Computed values

PBEsol+DMFT at 600 K with a fixed double counting predicts that LaYFe4 [F-43m] (double counting: fixed, kelvin: 600) has a magnetic-ion contribution to the states at the poorer edge of the DMFT gap (0 if there is no gap or a wide band sets it) of 0.0 % and a mean persistent Fe moment (DMFT) of 1.6 μ_B. DFT-r2SCAN predicts that tetragonal Li$_2$MgSiO$_4$ [#121] has a D$_{calc}$ of 2.69 g/cc and a cohesive energy (E$_{coh}$) of 5.40 eV/atom. DFT-r2SCAN gives orthorhombic ScNiPb [#62] a shear modulus G of 29 GPa and an elastic modulus of 79 GPa. HSEsol predicts that triclinic Y$_4$OsBrCl$_3$ [#2] has an E$_{form}$ of -1.65 eV/atom. DFT-HSE06 gives CsLiMoP2 [I-4m2] an atomic volume of 24.5 Å³ per atom. DFT-PBE gives monoclinic NaErCl$_4$ [#13] a D$_{calc}$ of 3.24 g/cc and a formation energy ΔE$_{cp}$ relative to the most competing phases of 1 meV/atom. r²SCAN+U+rVV10 gives orthorhombic CsMnWBr$_6$ [#51] an atomic volume of 34.8 Å³ per atom. DFT-r2SCAN gives trigonal Rh$_4$Cu$_2$P$_3$ [#164] an E$_{form}$ of -0.52 eV/atom. r²SCAN+rVV10 predicts that orthorhombic Rb$_2$MgTi$_5$O$_{12}$ [#44] has a net magnetization of 0.00 μ_B/atom. DFT-r2SCAN predicts that tetragonal Ti$_3$MoAl$_4$ [#139] has an atomic volume of 15.7 Å³ per atom. r²SCAN+rVV10 predicts that Sillén-type BaBiO2Br [Cmcm] has an E$_{form}$ of -2.19 eV/atom. DFT-r2SCAN predicts that K2Cd(N3)4 [P2] has a D$_{calc}$ of 2.09 g/cc and a cohesive energy (E$_{coh}$) of 3.88 eV/atom.